DyIBr in P2<sub>1</sub>/m / rVV10 / mean bond length between the Dy site and its 6 nearest neighbours: 3.064 Å